Simulation summary

Zn2TeS [Cm] by r2SCAN+rVV10 -> calculated smallest direct gap 1.63 eV
Zn3Al2S6 [Cm] by HSE06 -> calculated smallest direct gap 3.75 eV
Nb2NiMg2O8 [No. 15] by r2SCAN+U -> calculated smallest direct gap 3.82 eV, calculated fundamental gap including spin–orbit effects 3.49 eV
ZnCdSi2P4 [No. 82] by HSE06 -> calculated smallest direct gap 2.13 eV
Sm2Pt2O7 [Fd-3m] by HSE06 (remark: 4f levels left out) -> calculated smallest direct gap 3.31 eV
Pb2Sb2Te5 [P-3m1] by HSE06+D3 -> calculated smallest direct gap 0.48 eV, ρ 7.66 g/cm^3, energy relative to competing phases 13 meV atom⁻¹
Cd2MgSe2S [No. 36] by HSE06 -> calculated smallest direct gap 2.41 eV, ρ 4.53 g/cm^3, energy relative to competing phases 32 meV atom⁻¹
Be2CdHgS4 [No. 121] by HSE06 -> calculated smallest direct gap 2.65 eV, calculated fundamental gap including spin–orbit effects 2.64 eV
Zn2BeO3 [Imm2] by HSE06 -> calculated smallest direct gap 3.57 eV, ρ 5.22 g/cm^3, energy relative to competing phases 76 meV atom⁻¹
CdCu2O4 [No. 88] by r2SCAN -> calculated smallest direct gap 0.61 eV
Ta2ZnO6 [No. 136] by HSE06 -> calculated smallest direct gap 4.51 eV, calculated fundamental gap including spin–orbit effects 4.51 eV, ρ 8.40 g/cm^3, energy relative to competing phases 5 meV atom⁻¹ [expt.: Ta2ZnO6 (Pbcn): band gap 4.36 eV]
α-Hf2O9P2 by HSE06 -> calculated smallest direct gap 6.98 eV
MgAg6S4 [No. 137] by HSE06 -> calculated smallest direct gap 1.41 eV, calculated fundamental gap including spin–orbit effects 1.39 eV
alpha-Mg2V2O7 [P21/c] by HSE06 -> calculated smallest direct gap 4.91 eV, ρ 3.38 g/cm^3, energy relative to competing phases 11 meV atom⁻¹ [expt.: Mg2V2O7 (phase not stated): density 3.1 g/cm³ (298 K)]
delafossite YCuO2 [R-3m] by HSE06 -> calculated smallest direct gap 4.02 eV, calculated fundamental gap including spin–orbit effects 3.90 eV [expt.: YCuO2 (phase not stated): optical gap 3.5 eV]
Ca3MgTe4 [Cmmm] by HSE06 -> calculated smallest direct gap 2.40 eV